First-principles data

Calculations on TiNbP2 (No. 164) with SOGGA yield an E_f of -1.12 eV/atom.

With HSE06 hybrid DFT, we obtain for CsSnCl3 (No. 140) an E_f of -1.51 eV/atom.

Calculations on YTi2Ga4 (I4/mmm) with vdW-DF3-opt2 yield an E_f of -0.57 eV/atom.

With MACE-MPA-0 (machine-learned potential), we obtain for KHI2 (No. 15) (remark: doubtful: it relaxed to a cell whose proportions differ from the given one's by over 8%) an E_f of -0.87 eV/atom.

With r2SCAN meta-GGA, we obtain for Bi2Ti4O11 (No. 12) an E_f of -2.75 eV/atom.

With r2SCAN+D3(BJ)+SOC, we obtain for CsMgAuSe2 (P2/c) an E_f of -1.13 eV/atom.

Calculations on GaB3P4 (Cm) with GGA-PBEsol yield an E_f of -0.22 eV/atom.

Calculations on Cu2Ga2Se2TeS (C2) with r2SCAN meta-GGA yield an E_f of -0.54 eV/atom.

Calculations on FeCo2Pt (No. 123) with GGA-PBEsol yield an E_f of -0.08 eV/atom.

With PET-MAD-S 1.6 (machine-learned potential), we obtain for SrSnSSe (Pmm2) an E_f of -1.43 eV/atom.

Calculations on Hf2GeSiO8 (C2/m) with GGA-PBEsol yield an E_f of -2.77 eV/atom.

With HSE06 hybrid DFT, we obtain for CoNiSi2 (No. 26) an E_f of -0.44 eV/atom.

With GGA-PBEsol, we obtain for RuRh3Al4 (P4/mmm) an E_f of -1.00 eV/atom.

Calculations on BaGd2O3 (No. 164) with MACE-MPA-0 (machine-learned potential) (remark: not the ground state) yield an E_f of -2.84 eV/atom.

With GGA-PBEsol, we obtain for Nb3CoAl3Ge2 (No. 189) an E_f of -0.43 eV/atom.

Calculations on InAsS3 (No. 36) with rVV10 yield an E_f of -0.44 eV/atom.